Li8La7Ge10 [Cmmm] | r2SCAN meta-GGA | formation energy: -0.79 eV/atom